We ran HSE06 on O4SnZr (Cmmm) and found that its maximum directional lattice thermal conductivity κ_lat at T = 300 K (BTE with HSE06 force constants) is 40.31 W/(m K).

When Na2NiO4Pb (C2/c) (temperature: 300) is calculated with HSE06 (remark: without scattering by spins), the maximum directional lattice thermal conductivity κ_lat at T = 300 K (BTE with HSE06 force constants) is 4.80 W/(m K), the isotropic average of κl at 300 K in the absence of isotopic disorder (HSE06 Boltzmann transport calculation) is 3.56 W/(m K), the lattice thermal conductivity κa at 300 K (Boltzmann transport, HSE06 hybrid functional) is 3.13 W/(m K), the BTE-calculated LTC along the b axis at 300 K using HSE06 is 2.80 W/(m K) and the κL,c (300 K, BTE, HSE06) is 4.47 W/(m K).